Calculated properties

## Si6C3SnGe2 (Cm)
r2SCAN+SOC results
density of states within about 0.4 eV of the Fermi level: 0.059 states/eV per atom

## NbRuAl2 (I-4m2)
DFT (PBEsol) results
lowest optical phonon at the zone centre (negative if imaginary): 140.4 cm⁻¹

## InGaS2 (#160), nanosheet, 2 layers
PBE+D3(BJ) results
cleavage energy: 0.31 J/m²

## 4H-SnS2, nanosheet, 1 layer
DFT-LDA results
electron affinity: 5.53 eV
measured: SnS2 (P-3m1): electron affinity 4.16 eV (single crystal, 300 K, slight surface contamination, possible band bending, XPS and IPES)

## Ga2O3, (0001) film, about 9 Å thick, with Y for the outermost Ga
DFT (PBE) results
mean distance to the nearest neighbour: 1.942 Å
distance from a replaced site to the nearest atom of the rest of the film: 2.048 Å

## Bi2Te3 (R-3m), sheet, 2 layers
DFT-LDA results
electron affinity: 4.69 eV
measured: Bi2Te3 (R-3m): electron affinity 5.2 eV

## Li2Si (#166), substitutional Ag impurity at the Li site (Ag_Li) (13-fold site), 25% Ag
revPBE+D3(BJ) results
density of states within about 0.4 eV of the Fermi level: 0.191 states/eV per atom

## rutile TiO2 (P42/mnm), (100) surface, 11.5 Å film
DFT (PBE) results
electron affinity: 5.59 eV
measured: TiO2 (rutile, P42/mnm): electron affinity 3.9 eV (approximate)

## WCSe (#31), nanosheet, 2 layers
PBE+D3(BJ) results
density of states within about 0.2 eV of the Fermi level: 0.337 states/eV per atom

## tetragonal BaTiO3 (P4mm)
DFT (PBEsol) results
highest zone-centre vibration of the computed cell: 758.9 cm⁻¹

## MoSSe (#186), nanosheet, 3 layers
r2SCAN+rVV10 results
hole mass (harmonic mean over directions): 1.032 m_e

## alpha-Si3N4 (P31c), neutral N vacancy (site 2 of 4), 28-atom cell
r2SCAN meta-GGA results
net spin moment of the cell: 1 μB
largest spin moment on one atom: 0.112 μB